C<sub>3</sub>Ga<sub>2</sub>Hf<sub>5</sub> [R-3m], at 12 GPa by hybrid DFT (HSE06) -> density of states within about 0.2 eV of the Fermi level 0.206 states/eV per atom
ordered Rb<sub>0.5</sub>Li<sub>0.5</sub>Cl [P4/nmm] by PET-OMat-S (machine-learned potential) -> volume 27.1 Å³/atom
PbTi<sub>3</sub> [Cmcm] by r2SCAN+SOC -> volume 18.3 Å³/atom
Al<sub>2</sub>As<sub>2</sub>GaSb [I-4m2], at 3 GPa by DFT (PBEsol) (remark: without LO-TO splitting) -> highest zone-center phonon frequency 381 cm-1